Zn29In2O32 in Amm2 | r²SCAN | bulk modulus 152 GPa
cesium copper scandium selenide (Cs$_{2}$CuSc$_{3}$Se$_{6}$) in P321, No. 150 | r2SCAN+rVV10 | bulk modulus 28 GPa
Rb2Ba3Mo3Re2O20 in I41/a | r²SCAN | bulk modulus 45 GPa
Gd2Pd2O7 in P21 | r²SCAN | bulk modulus 168 GPa
Hg$_{4}$GeS$_{6}$ in Cc, No. 9 | r2SCAN+rVV10 | bulk modulus 43 GPa
lithium iridium oxide (LiIr$_{2}$O$_{4}$) in P2/m, No. 10 | r²SCAN | bulk modulus 89 GPa
Zr$_{24}$O$_{7}$N$_{20}$ in P$\bar{3}$1m, No. 162 | r²SCAN | bulk modulus 143 GPa
magnesium sulfide (Mg$_{3}$S$_{8}$) in R$\bar{3}$, No. 148 | r2SCAN+rVV10 | bulk modulus 45 GPa
AgCuBeSiTe$_{4}$ in I$\bar{4}$, No. 82 | r2SCAN+rVV10 | bulk modulus 58 GPa
ordered Ge$_{0.25}$Si$_{0.75}$ in P$\bar{4}$m2, No. 115 | r²SCAN | bulk modulus 91 GPa
Cs3CuWSeS4 in P21/m | GGA-PBEsol | bulk modulus 12 GPa
sodium tungstate in Cmcm, No. 63 | r²SCAN | bulk modulus 42 GPa
CuAlTeS in Pmc2$_{1}$, No. 26 | r²SCAN | bulk modulus 71 GPa
lanthanum bismuth aluminum oxide (LaBiAl$_{2}$O$_{6}$) in R3, No. 146 | r²SCAN | bulk modulus 175 GPa
Ba2Ca(O2)3 in C2/c | r²SCAN | bulk modulus 83 GPa
AlV$_{2}$O$_{2}$(BO$_{3}$) in Pbam, No. 55 | r2SCAN+U | bulk modulus 189 GPa
nickel palladium tin silicide (NiPd$_{4}$SnSi) in P4/mmm, No. 123 | r²SCAN | bulk modulus 176 GPa
BaLa$_{3}$Y$_{2}$Sb$_{2}$Te$_{4}$ in P4/mmm, No. 123 | r2SCAN+rVV10 | bulk modulus 54 GPa
LiLa$_{2}$LuSi$_{2}$O$_{8}$F$_{2}$ in P$\bar{1}$, No. 2 | r²SCAN | bulk modulus 83 GPa
lead tin oxide (Pb$_{2}$SnO$_{6}$) in P4$_{2}$/mnm, No. 136 | r²SCAN | bulk modulus 160 GPa
bismuth titanate in P$\bar{1}$, No. 2 | GGA-PBEsol | bulk modulus 117 GPa
erbium magnesium silicide (Er$_{4}$Mg$_{3}$Si$_{2}$) in P2/m, No. 10 | r²SCAN | bulk modulus 56 GPa
Sc$_{2}$O$_{2}$(SeO$_{3}$) in P2$_{1}$/c, No. 14 | r²SCAN | bulk modulus 94 GPa
Ni-Au-Sn compound Ni$_{2}$AuSn$_{4}$ in R$\bar{3}$m, No. 166 | r²SCAN | bulk modulus 101 GPa